DFT results

Calculations on substitutional rhenium on an nickel site in a-Ni₅₀Zr₅₀ (mean over sites) with r2SCAN (remark: this method missed its lab check; a learned potential made the glass; only 1 site gave a value; sites were chosen for an easy hop of the host's atom) yield a ΔEa vs Ni self-diffusion, vacancy hop (barrier difference − binding) of 0.28 eV. With PBEsol on r²SCAN geometries, we obtain for substitutional beryllium on an nickel site in a-Ni₆₀Nb₄₀ (mean over sites) (remark: the same calculation in r2SCAN missed its lab check; a learned potential made the glass; some hops differ from the host atom's; only 2 sites gave a value; sites were chosen for an easy hop of the host's atom) a ΔEa vs Ni self-diffusion, vacancy hop (barrier difference − binding) of 0.01 eV. With PBEsol on r²SCAN geometries, we obtain for substitutional gallium on an nickel site in a-Ni₅₀Ta₅₀ (mean over sites) (remark: the same calculation in r2SCAN missed its lab check; a learned potential made the glass; only 2 sites gave a value; sites were chosen for an easy hop of the host's atom) a ΔEa vs Ni self-diffusion, vacancy hop (barrier difference − binding) of -0.01 eV. With r2SCAN, we obtain for substitutional palladium on an nickel site in a-Ni₅₀Zr₅₀ (mean over sites) (remark: this method missed its lab check; a learned potential made the glass; only 1 site gave a value; sites were chosen for an easy hop of the host's atom) a ΔEa vs Ni self-diffusion, vacancy hop (barrier difference − binding) of -0.05 eV.